Computed values

Q: What does HSE06 give for an osmium substitutional on titanium (Os_Ti) in rutile TiO2 [P42/mnm] (charge -1, spin 1/2, about C2h symmetry, nucleus: Os with 6 O at 2.00 to 2.06 Å, part of the defect and with the most spin) (remark: transition-metal guests' couplings missed their lab check; much of the isotropic part may be the PAW potential's error; the PAW potential made test molecules' isotropic parts too large; the orbital term is left out, and may be large; the isotropic part lacks core polarization; in a test radical the isotropic part was over 25% off the all-electron value)?
A: The smallest-magnitude principal value of the ¹⁸⁹Os hyperfine tensor is -251 MHz, the intermediate-magnitude principal value of the ¹⁸⁹Os hyperfine tensor is -254 MHz and the largest-magnitude principal value of the ¹⁸⁹Os hyperfine tensor is -486 MHz.